{"formula": "In6Al3GaP10 (indium aluminum gallium phosphide)", "sg": "Pm, monoclinic", "case": "-1.5% biaxial strain in the (100) plane", "xc": "r2SCANh", "theoretical minimum direct band gap [eV]": 2.028}
{"formula": "Pd4Ni3Sn2 intermetallic", "sg": "C2/m, monoclinic", "xc": "HSE06", "E_f [eV/atom]": -0.4}
{"formula": "NiAs-type scandium monotelluride", "xc": "MS0", "volume per atom [Å³/atom]": 26}
{"formula": "Mo3RuIrPt intermetallic", "sg": "Amm2, orthorhombic", "case": "at 4 GPa", "xc": "r2SCAN", "N(E) within ~0.4 eV of EF [states/eV per atom]": 0.744}